Calculated properties

Ge(111):H (1 H per top Ge), etch step (*Ge)SiH2F + HCl(g) → *GeH + SiH2ClF(g) (HCl breaking the last Si-Ge back bond), in-plane cell area of 1.25 nm² / HSE06-D3(BJ)//r2SCAN+rVV10 with a CCSD(T) cluster correction (remark: r2SCAN+rVV10 missed its lab check on barriers) / ΔE‡ relative to the adsorbed reactants: 1.51 eV / energy of the transition state with respect to the infinitely separated reactants: 1.29 eV / reverse activation barrier with respect to the adsorbed final state: 2.13 eV / effective barrier (largest energy rise from an earlier to a later state along the pathway, including desorption): 1.51 eV
α-Al2O3(0001) hydroxylated to 5.1 terminal OH/nm² and 5.1 bridging OH/nm², reaction O-H* + SiH2Cl2 → O-SiH2Cl* + HCl (first ligand exchange), simulation cell of area 1.37 nm² / HSE06-D3(BJ)//r2SCAN+rVV10 (remark: r2SCAN+rVV10 missed its lab check on barriers; the saddle covers only part of the step) / activation barrier from the start of the path: 0.20 eV / barrier height measured from the separated reactants: -0.34 eV / ΔE‡_rev (from an intermediate): 0.45 eV / effective barrier with desorption included (largest climb from any state to a later one along the reaction path): 0.20 eV
hydrogen-passivated germanium (001) surface with 2×1 periodicity, reaction Ge2H6(g) + H* → GeH3* + GeH4(g) (exchange with a surface group; the molecule's Ge atom gives one of its own H atoms to the leaving group, and takes the surface's) at a surface Sn atom next to Ge, surface supercell of 2.56 nm² / ωB97M-V//r2SCAN+rVV10 with a CCSD(T) cluster correction (remark: not checked against measurements; a lower path may exist) / forward reaction barrier from the adsorbed state: 1.80 eV / E_TS − E(separated reactants): 1.34 eV / overall reaction barrier, maximum energy rise from any state to a subsequent state, including product desorption: 1.80 eV
amorphous TiSi2O6, reaction Si-O + NH3 → Si-NH2 + H-O of one molecule with one Si-O bond, at one 1.6 Å bond picked as typical, with the attacked Si bonded to 4 O, and the leaving O to 1 Si and 2 Ti at angles of 100° and 151° to the bond / r2SCAN+rVV10 (remark: barely checked against measurements; a learned potential made the glass; other bonds change too; probably about 0.2 eV too low, to judge by coupled cluster on molecules; the search is unsure in glasses with a metal; includes the molecule's move from another atom, where it may react more easily; the attacked bond doesn't fully break) / barrier to reaction from the molecule's energetically most favourable state beside the bond: 2.13 eV
clean monoclinic ZrO2(-111) surface, ligand transfer O* + COCl2 → O-COCl* + Cl*, which hands Cl to a top Zr atom (originally bonded to 6 O), cell area 1.33 nm² / r2SCAN+rVV10 (remark: not checked against measurements; a lower path may exist) / intrinsic barrier from the adsorbed state: 0.18 eV / E_TS − E_separated reactants: -0.70 eV / reverse activation barrier, E_a,rev: 2.24 eV / effective barrier, defined as the largest rise from any state to a later state: 0.18 eV
am-SiO2 with 4.1 F per nm² of surface, ligand transfer F* + BBr3 → Br* + BFBr2, which hands Br to a top Si atom (originally bonded to 3 O and 1 F), cell area 1.45 nm² / r2SCAN+rVV10 (remark: this method missed its lab check on barriers; one patch of a glass that a learned potential made; the surface is metastable, as it has a lower form) / intrinsic barrier from the adsorbed state: 1.58 eV / E_TS − E_separated reactants: 1.07 eV / reverse barrier height referenced to the adsorbed products: 1.50 eV / overall activation energy with desorption included, taken as the largest climb from any state to a later one: 1.58 eV
bare Ag(111) facet, reaction H2O → OH* + H* (dissociative adsorption), surface supercell of 1.15 nm² / r2SCAN+rVV10 (remark: this method missed its lab check on barriers) / forward reaction barrier from the adsorbed state: 1.65 eV / E_TS − E(separated reactants): 1.30 eV / barrier for the reverse reaction: 0.48 eV / energetic span of the reaction path (largest rise from any state to a later one): 1.65 eV
amorphous Ta2O5 with 4.7 OH/nm², reaction O-H* + O-Ta(NtBu)(NEt2)2* → (O)2Ta(NtBu)(NEt2)* + HNEt2 (later ligand exchange; following O-H* + Ta(NtBu)(NEt2)3 → O-Ta(NtBu)(NEt2)2* + HNEt2; the grafted Ta is bonded to one O of the surface), surface supercell of 1.27 nm² / rev-vdW-DF2//r2SCAN+rVV10 (remark: r2SCAN+rVV10 missed its lab check on barriers; may be largely strain; one patch of a glass that a learned potential made; other bonds change too; the starting surface has a lower form) / barrier height: 0.44 eV / E_b,rev referenced to the adsorbed products: 0.78 eV / overall reaction barrier, maximum energy rise from any state to a subsequent state, including product desorption: 0.48 eV
adsorbate-free wurtzite-type ZnO(10-10), etch step SOCl2(g) → Cl (on 2 Zn) + SOCl (on 1 O and 1 Zn), with the surface's Zn-O formed, and Zn-O parted (SOCl2 breaking its S-Cl bond), in-plane cell area of 1.34 nm² / r2SCAN+rVV10 (remark: not checked against measurements; no saddle was found; the barrier from the intact adsorbed state is unknown) / activation energy relative to the start of the reaction path: 0.00 eV
bare GaAs (001) slab with a c(4×4)β surface reconstruction, reaction CCl4(g) → CCl3* + Cl* (dissociative adsorption) at the two atoms of one dimer (bare As and bare As), at the center dimer of a dimer block, 1.28 nm² supercell / rev-vdW-DF2//r2SCAN+rVV10 (remark: r2SCAN+rVV10 missed its lab check on barriers; its electronic state is in doubt; the path was followed in a higher electronic state; the saddle may be that of another motion) / forward reaction barrier from the adsorbed state: 1.07 eV / E_TS − E(separated reactants): 0.68 eV / barrier for the reverse reaction: 0.87 eV / energetic span of the reaction path (largest rise from any state to a later one): 1.07 eV
MgCl2(10-14) slab, ligand transfer Cl* + Hdmae → dmae* + HCl (dmae = 2-dimethylaminoethoxide), which hands dmae to a top Mg atom (originally bonded to 5 Cl), cell area 1.56 nm² / HSE06-D3(BJ)//r2SCAN+rVV10 (remark: r2SCAN+rVV10 missed its lab check on barriers; a lower path may exist) / intrinsic barrier from the adsorbed state: 1.34 eV / E_TS − E_separated reactants: -0.11 eV / reverse barrier height referenced to the adsorbed products: 0.54 eV
anatase TiO2(001) with a terminal hydroxyl coverage of 4.7 OH/nm², reaction O-TiBr3* + H2O → O-TiBr2(OH)* + HBr (co-reactant's ligand exchange; following O-H* + TiBr4 → O-TiBr3* + HBr; the grafted Ti is bonded to one O and one OH of the surface), surface supercell of 1.28 nm² / r2SCAN+rVV10 (remark: this method missed its lab check on barriers; the barrier may be largely the molecule's release from another site; the saddle covers only part of the step; the saddle may be that of another motion) / forward reaction barrier from the adsorbed state: 0.63 eV / E_TS − E(separated reactants): -0.24 eV / backward barrier from an intermediate: 0.22 eV / overall reaction barrier, maximum energy rise from any state to a subsequent state, including product desorption: 0.97 eV